{"compound": "C", "space_group": "Fd-3m", "system": "under a constant hydrostatic pressure of 4 GPa, in tension along [100], other stresses relaxed, stress and strain counted from the hydrostatic state", "method": "r2SCAN meta-GGA", "bond length d of the most stretched C–C pair at a tensile strain of 0% [Å]": 1.536, "bond length d of the most stretched C–C pair at a tensile strain of 1% [Å]": 1.541, "bond length d of the most stretched C–C pair at a tensile strain of 2.5% [Å]": 1.547, "bond length d of the most stretched C–C pair at a tensile strain of 5% [Å]": 1.559, "bond length d of the most stretched C–C pair at a tensile strain of 7.5% [Å]": 1.571, "bond length d of the most stretched C–C pair at a tensile strain of 10% [Å]": 1.584}